## tetragonal LaVO4, +1% uniaxial strain along [100]
TPSS results
mean electron effective mass: 1.25 electron masses

## NaCl-type GaTe, +1.5% uniaxial strain along [001]
LDA results
density of states within about 0.2 eV of the Fermi level: 0.387 states/eV per atom
mean Fermi velocity: 11.65 10⁵ m/s
energy relative to the unstrained cell: 1.036 meV/atom
uniaxial stress, positive in tension: 1.145 GPa

## Sc4CoAg3 intermetallic (No. 123), +3.6% uniaxial strain along [001]
PBEsol results
volume: 18.2 Å³ per atom

## Ca2RuSbO6 (No. 12)
MS-PBEl results
net magnetic moment: 0.10 μB per atom

## Li2SiSeO6 (No. 146)
r2SCAN results
elastic constant C13: 14.41 GPa
elastic constant C33: 138.0 GPa
elastic constant C44: 22.32 GPa
Poisson's ratio (Hill average): 0.269

## K2PbTa2O7 (potassium lead tantalum oxide) (No. 139)
PBEsol results
hole mass (harmonic mean over directions): 1.166 m_e
shear modulus (Hill average): 57.99 GPa
Young's modulus (Hill average): 147.6 GPa
elastic constant C11: 295.6 GPa
elastic constant C12: 57.14 GPa

## NiAs-type BaO, at 16 GPa
LDA results
mean electron effective mass: 0.44 electron masses
experimental value: BaO (phase not stated) at ambient pressure: electron mass = 0.86 m_e (500 to 700 K, polaron, Hall mobility)

## C10H12O8 (No. 2)
rVV10 results
remark: doubtful: the cell isn't fully relaxed
calculated smallest direct gap: 2.869 eV